Computed values

Calculations on SbNO (#145) with HSE06 yield a computed smallest direct gap of 2.460 eV.

Experiment gives unstrained InGaO3 (β-Ga2O3 type, C2/m) a band gap of 3.3 eV (approximate). With HSE06, we obtain for hexagonal InGaO<sub>3</sub> (#194) (+0.8% biaxial strain in the (11-20) plane) a computed smallest direct gap of 3.398 eV.

With HSE06, we obtain for Cs<sub>2</sub>Mg<sub>2</sub>PAs (#99) a computed smallest direct gap of 1.984 eV.

Calculations on Pb<sub>2</sub>SnS<sub>2</sub>Se (#156) with r2SCAN yield a computed smallest direct gap of 0.295 eV.

With HSE06, we obtain for SnHgTeSe (#8) a computed smallest direct gap of 1.407 eV and a hole mass (harmonic mean over directions) of 0.599 m_e.

Calculations on RbAuSeTe<sub>2</sub> (#15) with HSE06 yield a computed smallest direct gap of 1.353 eV.

Experiment gives unstrained In2S3 (β, I41/amd) a smallest direct gap of 2.03 eV (300 K, optical). With PBEsol, we obtain for In2S3 (R-3c) (-3% biaxial strain in the (11-20) plane, other dimensions held) a computed smallest direct gap of 1.101 eV.

Calculations on Ag<sub>2</sub>Bi<sub>2</sub>O<sub>2</sub>SSe (#99) with r²SCAN+rVV10 yield a computed smallest direct gap of 1.077 eV.

Calculations on In<sub>3</sub>Ga<sub>3</sub>PAs<sub>5</sub> (#25) with HISS+SOC yield a computed smallest direct gap of 1.135 eV and a hole mass (harmonic mean over directions) of 0.137 m_e.

With HSE06, we obtain for BaSn2O3 (C2/c) a computed smallest direct gap of 2.269 eV.

With HSE06, we obtain for InGa<sub>4</sub>As<sub>2</sub>Sb<sub>3</sub> (#44) (+1% biaxial strain in the (001) plane) a computed smallest direct gap of 0.395 eV, an energy relative to the unstrained cell of 1.614 meV/atom and a mean in-plane stress, positive in tension of 0.925 GPa.

Calculations on PdO<sub>2</sub> (#164) with HSE06+D3 yield a computed smallest direct gap of 3.117 eV.